First-principles data

When an arsenic monovacancy adjacent to a magnesium substitutional on gallium in gallium(III) arsenide (defect charge of -2) is calculated with r²SCAN (remark: such values missed their lab check; one k-point can split like atoms by about 0.3 eV), the initial-state ΔE_B(As 3d), defective minus perfect crystal, for a single atom 4.8 Å from the defect centre (lower signed value of 2 site types there) is -0.42 eV and the initial-state As 3d core-level binding energy shift relative to the pristine crystal for an atom 4.8 Å from the defect center (higher value of 2 inequivalent site types at that distance) is -0.35 eV.